DFT results

Calculations on the (010) face of monoclinic Ca$_{3}$O$_{4}$Sr in C2/m, no. 12 (6.9 Å thin film) with MACE-MPA-0+D3(BJ) (machine-learned potential) yield a surface energy γ of 1.61 J/m^2.

With PBEsol, we obtain for the neutral oxygen interstitial (O$_{\mathrm{i}}$) in trigonal Ge$_{6}$S$_{3}$Se$_{2}$Te in P3m1, no. 156 (36-atom cell, μ$_{i}$ = μ$_{i}$(pure element)) an energy of formation of -0.62 eV.